When rocksalt-structured Al0.75Sc0.25N with substitutional Y at a cation fraction of 12.5% (zero stress, one Al30Sc12Y6N48 special quasirandom structure (SQS)) is calculated with HSE06 on r2SCAN+rVV10 geometries (remark: the same calculation in r2SCAN+rVV10 missed its lab check), the energy difference from the wurtzite phase, E − E_wurtzite is 188.3 meV per formula unit.
We ran r2SCAN meta-GGA on an O atom (bonded to 2 In, 1 Ga and 1 Zn; 3.99 Å from the defect) at an O vacancy holding one H (charge -1; as H on metal; the missing O was bonded to 2 In and 1 Zn; nearest metals In at 1.7 Å, In at 2.1 Å, Zn at 2.1 Å, In at 3.4 Å and In at 3.5 Å) in amorphous In-Ga-Zn oxide (In:Ga:Zn = 4:2:3) (remark: not checked against measurements; a learned potential made the glass; metals trap two of the electrons, and in HSE06 such forms are almost never as stable as charge +1; without the cell's charged background, about 0.2 eV higher per unit of positive charge; with the core hole its sign may differ) and found that its initial-state O 1s core-level shift (CLS) from the mean O binding energy in the defect-free film is 0.77 eV and its change in the atom's initial-state O 1s binding energy on introducing the defect is 0.04 eV.
We ran DD-PBE0 on HSE06 geometries on Ga at a substitutional site complexed with a C interstitial defect in diamond cubic Si in Fd-3m (charge 0, spin 1/2, about C2v symmetry, nucleus: Si with 4 Si at 2.33 to 2.36 Å, 3.23 Å from the atom with the most spin, mean of 4 alike) (remark: the isotropic part lacks core polarization) and found that its ²⁹Si isotropic hf coupling (Axx + Ayy + Azz)/3 is -33.5 MHz and its ²⁹Si anisotropic hyperfine parameter b (with A∥ = a + 2b) is -4.14 MHz.
We ran r2SCAN with semicore states on an O atom (bonded to 2 Ga and 2 Zn at 1.81 to 2.44 Å) in amorphous indium gallium zinc oxide with an atomic ratio of In:Ga:Zn = 1:1:2 (defect-free, melt-quenched sample 2) (remark: such values missed their lab check; a learned potential made the glass) and found that its ¹⁷O quadrupolar coupling constant C_Q is -2.87 MHz.
When an O atom (bonded to 1 Ga and 2 Zn; 2.88 Å from the defect) at an O vacancy holding one H (charge +1; as H on metal; the missing O was bonded to 2 Ga and 2 Zn; nearest metals Zn at 1.8 Å, Zn at 2.0 Å, Ga at 2.5 Å, Zn at 3.0 Å and Ga at 3.0 Å) in a-Ga-Zn-O (cation ratio Ga:Zn = 1:1) is calculated with r2SCAN meta-GGA (remark: not checked against measurements; a learned potential made the glass; without the cell's charged background, about 0.2 eV higher per unit of positive charge; with the core hole its sign may differ), the initial-state O 1s core-level shift (CLS) from the mean O binding energy in the defect-free film is -0.48 eV and the change in the atom's initial-state O 1s binding energy on introducing the defect is -0.01 eV.
When Ru at the Σ11 (332)[1-10] symmetric tilt grain boundary in fcc Cu (one solute atom per 1.20 nm²) is calculated with RPBE (remark: only its sign in r2SCAN was checked against measurements), the Rice-Wang embrittlement energy per solute atom, signed negative for embrittlers and positive for cohesion enhancers, solute not redistributed after cleavage is 0.42 eV.
We ran PBEsol on HSE06 geometries on an oxygen–titanium divacancy in antiferrodistortive O3SrTi (charge -1, spin 1/2, on the O site with 4 Sr and 2 Ti at a mean 2.49 Å, about C1 symmetry, nucleus: O with 2 Ti at 1.88 to 2.08 Å and 2 Sr at 2.74 to 2.75 Å, 2.32 Å from the atom with the most spin) (remark: this charge is never the stable one; some of the distortion may be the host's own) and found that its ¹⁷O isotropic hyperfine coupling constant is -31.2 MHz, its ¹⁷O anisotropic hfi parameter (A∥ − a)/2 is -45.0 MHz, its ¹⁷O quadrupole coupling constant is -3.93 MHz and its Voronoi spin population of the atom is 0.291 electrons.
We ran rev-vdW-DF2//r2SCAN+rVV10 on the reaction SiMe3Cl → SiMe3* + Cl* (SiMe3Cl = chlorotrimethylsilane) on TiN(100) (clean surface) (in-plane cell area 1.16 nm²) (remark: not checked against measurements) and found that its final-state energy with products adsorbed, relative to reactants at infinite separation is -0.65 eV.
We ran optB88-vdW//r2SCAN+rVV10 on the reaction HfCp(NMe2)3 → Hf(C5H5)(NMe2)2* + NMe2* (HfCp(NMe2)3 = (cyclopentadienyl)tris(dimethylamido)hafnium) at a full inhibitor layer of 1,3-dimethylimidazol-2-ylidene (bound by IMe → C5H7N2* + ½ H2; 3.4 per nm²) on clean W(110) (in-plane cell area 1.48 nm²) (remark: not checked against measurements; from a constrained structure, not a true saddle; the inhibitors move aside, over an unknown barrier) and found that its saddle-point energy relative to the isolated reactants is 4.79 eV, its energy barrier with respect to the adsorbed state is 5.80 eV and its inhibitor-induced shift in transition-state energy (inhibited minus uninhibited surface, each at its best site) is 7.03 eV.
When an Al atom (bonded to 4 O at 1.71 to 1.93 Å; 2.0 Å into the amorphous Al2O3 from the interface) in a stack of Si(001)–Al2O3 interface is calculated with HSE06 hybrid DFT (remark: one small model of the interface), the ground-state IAO charge of Al is 1.32 e.
We ran r2SCAN+rVV10 on a freestanding AlN thin film with (0001) orientation and 6 cation layers derived from the wurtzite structure (P63mc) (3 H⁺ on the negative surface balanced by as many OH⁻ on the positive surface, adsorbed in a 33 Å² (2×2) cell) (remark: not checked against measurements; sensitive to the arrangement of H) and found that its E_vac at the face with positive polarisation charge referenced to E_vac at the face with negative polarisation charge is 1.60 eV.
When an In atom (bonded to 6 O; to 5 O without the defect; 3.42 Å from the defect) at an O vacancy holding one H (charge +1; as H on metal; the missing O was bonded to 4 In; nearest metals In at 2.0 Å, In at 2.3 Å, In at 2.4 Å, In at 2.4 Å and In at 3.4 Å) in amorphous indium gallium zinc oxide with an atomic ratio of In:Ga:Zn = 3:1:2 is calculated with LAK on r2SCAN geometries (remark: such values missed their lab check, which had only other elements; a learned potential made the glass; the structure isn't a minimum in HSE06; includes a lasting rearrangement of the glass; the sign means little, as η is near 1), the ¹¹⁵In quadrupolar coupling constant C_Q is -215 MHz.
We ran LC-ωPBE-D3(BJ)/SMD//B3LYP-D4 on Y-O bond breaking by HF(aq) in Y2O3 modeled as an YCl2(H2O)-OY(OH)2(H2O) cluster (3 additional explicit water molecules, 1 M etchant, pathway in which the metal first binds the incoming group) (remark: this method missed its lab check; includes the metal's uptake of water; the metal may hold too few waters; forms with a further bridge, which can be much lower, were left out) and found that its G(reactant complex) − G(separated reactants) at 25 °C is -109.5 kJ mol⁻¹, its free energy of the Y–F bond-forming transition state TS1 relative to the isolated reactants at 25 °C is -86.4 kJ mol⁻¹, its Gibbs energy change at 25 °C from the separated reactants to the first intermediate (bond uncleaved, metal bearing a new group other than water) is -126.5 kJ mol⁻¹, its TS2 free energy vs. free reactants (2 H transfers, 25 °C) is -91.7 kJ mol⁻¹, its ΔG of the second intermediate vs. separated reactants (bond intact, new ligand other than H2O on the metal, 25 °C) is -88.6 kJ mol⁻¹ and its free energy of the third transition state (Y-O bond breaking) with respect to the isolated reactants at 25 °C is -85.3 kJ mol⁻¹.
When the reaction MoCl5 → MoCl5* (between the inhibitors) at a full inhibitor layer of bis(dimethylamino)dimethylsilane (bound by SiMe2(NMe2)2 + H* → SiC4H12N* + C2H7N; 1.8 per nm²) on amorphous Al2O3 with 7.2 OH per nm² (1.11 nm² cell) is calculated with rev-vdW-DF2//r2SCAN+rVV10 (remark: not checked against measurements; one patch of a glass that a learned potential made; the slab has a lower form), the final-state energy with products adsorbed, relative to reactants at infinite separation is -1.43 eV.
When gaseous AsH(iPr) (name: hydrido(isopropyl)arsenic) is calculated with ωB97M-V without VV10//ωB97X-D3(BJ) (remark: not checked against measurements), the rotationally averaged electronic polarisability in the static limit is 10.7 Å³.
When O at an interstitial site in low-density amorphous InGaZnO4, ρ = 5.53 g cm⁻³ (site forming a peroxide in charge state 0, one O bonded to Ga (1.87 Å) and Zn (1.95 Å), the other to two Zn (1.96 and 2.19 Å), Fermi level at the CBM, relative to ½O2) is calculated with HSE06 hybrid DFT (remark: a learned potential made the glass; not checked against measurements, and a related check on crystals missed; one site in one model; includes a lasting rearrangement of the glass), the E_f (q = 0) is 1.13 eV.
When CoCp adsorbed on Co/Si-terminated CoSi(100) is calculated with rev-vdW-DF2 (remark: this method missed its lab check), the formation energy with Co(s), CH4(g) and H2(g) as reference states is 4.28 eV.
We ran B2GP-PLYP-D3(BJ)//ωB97X-D3(BJ) on gaseous CuCp(C2H4) (name: (cyclopentadienyl)(ethylene)copper) (remark: not checked against measurements; the ion is at best metastable; a dipole-bound anion wouldn't show in this basis) and found that its AEA (anion rearranges) is -0.32 eV.
We ran HSE06 on r2SCAN geometries on an O atom (bonded to 3 In and 1 Zn; to 3 In without the defect; 3.37 Å from the defect) at interstitial H (charge -1; as a hydroxyl; nearest metals In at 2.5 Å, In at 2.7 Å, Zn at 2.7 Å, In at 2.8 Å and Ga at 3.0 Å) in amorphous In-Ga-Zn oxide (In:Ga:Zn = 2:1:1) (remark: such values missed their lab check; a learned potential made the glass; metals trap two of the electrons, and in HSE06 such forms are almost never as stable as charge +1; includes a lasting rearrangement of the glass) and found that its ¹⁷O quadrupolar coupling constant C_Q is -2.83 MHz.
When D513 Ni2Al3(11-20) with one adsorbed C atom per cell (in-plane cell area 135 Å²) is calculated with PBEsol + Boltzmann transport (remark: the same calculation in r2SCAN missed its lab check on pure metals), the fraction of drift momentum lost in surface scattering, 1 - p (0 if specular) is 0.531, the thickness-normalized surface resistivity contribution, Δρ·t per surface, thick film, current-direction average is 14.77 μΩ cm nm, the dρ/d(1/t) per surface in the thick-film limit, J ∥ [0001] is 16.43 μΩ cm nm, the dρ/d(1/t) per surface in the thick-film limit, J ∥ [1-100] is 13.11 μΩ cm nm, the cross section for diffuse scattering per defect is 56.9 Å² and the rise in ρd above the clean-surface value, normalised to one defect per nm² is 15.82 μΩ cm nm.
We ran ωB97M-V//r2SCAN+rVV10 on the reaction O-H* + Ru(tmm)(CO)3 → O-Ru(CO)3(tmm·H)* (Ru(tmm)(CO)3 = tricarbonyl(trimethylenemethane)ruthenium) at a full inhibitor layer of bis(dimethylamino)dimethylsilane (bound by SiMe2(NMe2)2 + H* → SiC4H12N* + C2H7N; 3.1 per nm²), less one molecule per cell, on amorphous Ta2O5 with 4.7 OH per nm² (1.27 nm² cell) (remark: not checked against measurements; from a constrained structure, not a true saddle; one patch of a glass that a learned potential made; the slab has a lower form) and found that its saddle-point energy relative to the isolated reactants is 0.73 eV, its energy barrier with respect to the adsorbed state is 1.29 eV and its inhibitor-induced shift in transition-state energy (inhibited minus uninhibited surface, each at its best site) is 0.48 eV.
When an N atom (in C7H18NSi, which has no bond to the surface; bonded to H, 2 C and Si; donating an H bond to O) of reacted trimethyl(pyrrolidino)silane (turned into C7H18NSi (with H from the slab, with no bond to the surface)) on non-crystalline SiO2 carrying 4.1 OH per nm² of surface (at a coverage of 0.69/nm²) is calculated with PBEsol ΔSCF on r2SCAN+rVV10 geometries (remark: not checked against measurements; one small patch, and a learned potential made the glass; the surface is metastable, as it has a lower form; other products may be lower), the core-level N 1s binding-energy shift (relative to N bonded to 2 C and Si in gaseous SiMe3(NC4H8)) is 2.32 eV.
When the aqueous [CuF2(H2O)4] complex (octahedral, spin multiplicity 2) is calculated with B3LYP-D4/C-PCM with no outer waters, the internuclear distance of the Cu–F bond is 1.877 angstrom, the shortest copper–water bond length is 2.236 angstrom and the longest Cu–O(aqua) distance is 2.261 angstrom.
We ran ωB97X-D3(BJ) on the reactant complex of the gas-phase oxidative addition Ru(cymene) + H2O → RuH(cymene)(OH) (triplet; cymene: p-cymene) and found that its interatomic distance R(O-H) for the bond cleaved during the reaction is 0.97 angstrom, its MBO(O–H) for the bond broken during the reaction is 0.97, its ruthenium–oxygen distance for the bond that the reaction forms is 2.31 angstrom, its bond order (Mayer) of the Ru–O bond formed on going from reactants to products is 0.21, its ruthenium–hydrogen distance for the bond that the reaction forms is 2.73 angstrom and its bond order (Mayer) of the Ru–H bond formed on going from reactants to products is 0.00.
When Si on P's site in zinc-blende GaP in F-43m (charge -1) is calculated with r2SCAN meta-GGA, the Si displacement from the ideal lattice site is 0.00 angstrom.
We ran ωB97M-V//ωB97X-D3(BJ) on the S-loss channel forming CrS2⁻ in DEA to gaseous CrS3 (remark: not checked against measurements; unsure, as CCSD(T) disagrees; spin-contaminated) and found that its thermodynamic threshold (T = 0 K) is -0.54 eV.
When AlB4Lu in Pbam (crystal structure from r2SCAN, cell edges c, a, b in order of increasing length) is calculated with r2SCAN meta-GGA, the ballistic conductance per unit area across the (001) plane is 0.462 ×10¹⁵ S/m², the ballistic conductance per unit area across the (100) plane is 0.262 ×10¹⁵ S/m², the ballistic conductance per unit area across the (010) plane is 0.259 ×10¹⁵ S/m², the ballistic conductance per unit area across the (110) plane is 0.261 ×10¹⁵ S/m², the ballistic conductance per unit area across the (101) plane is 0.420 ×10¹⁵ S/m² and the ballistic conductance per unit area across the (011) plane is 0.447 ×10¹⁵ S/m².
We ran transition-state theory on rev-vdW-DF2//r2SCAN+rVV10 on the etch step HF(g) → F (on 1 Ti) + H (on 1 O) (HF splitting its H-F bond, starting over Ti and O) on hydroxylated anatase TiO2(001) surface with 4.7 terminal OH per square nanometre (1.28 nm² slab cell) (remark: not checked against measurements) and found that its log10 of the rate per vacant site in s⁻¹ for barrier crossing from the gas phase, 1 Torr and 250 °C is 4.6, its log10 of the rate per vacant site in s⁻¹ for barrier crossing from the gas phase, 1 Torr and 600 °C is 4.0, its log10 of the rate constant (s⁻¹) from the adsorbed state at 25 °C is 10.8 and its log10 of the rate constant (s⁻¹) from the adsorbed state at 250 °C is 11.4.
When monolayer puckered GeSe (free-standing) containing O_Se is calculated with r2SCAN+rVV10+SOC (remark: one charge is never the lowest in HSE06 (negative U); an unsure charge correction; such values missed their lab check), the E(-1/-2) - E_VBM is 1.57 eV, the E_CBM - E(-1/-2) is 0.00 eV and the (-1/-2) transition level referenced to vacuum is -3.40 eV.
We ran ωB97M-V//ωB97X-D3(BJ) on gaseous B(NMe3) (name: (trimethylamine)boron) (remark: not checked against measurements) and found that its VIE is 5.25 eV and its adiabatic ionisation energy is 5.05 eV.
We ran HSE06 hybrid DFT on Te replacing O in β-Ga2O3 (O site with 3 Ga ligands, mean bond length 1.91 Å, net spin moment 1 μB when the charge is +5 and 0 μB when it is +4) (remark: it has rearranged away from the named sites; one charge is never the lowest (negative U); the same atoms are lower as another defect; an unsure charge correction) and found that its generalized coordinate change ΔQ, charge states +5/+4 is 4.37 amu^½ Å and its largest atom displacement on changing charge state, +5/+4 is 0.31 angstrom.
We ran r2SCAN meta-GGA on Li replacing Si in 4H-CSi in P6_3mc (Wyckoff 2a site, 4-fold coordinated by C, mean neighbour distance 1.88 Å) and found that its Li–C nearest-neighbour bond length for charge 0 is 2.07 angstrom, its Δr(Li) from the lattice site, q = 0 is 0.05 angstrom, its Li–C nearest-neighbour bond length for charge -1 is 1.95 angstrom and its Δr(Li) from the lattice site, q = -1 is 0.10 angstrom.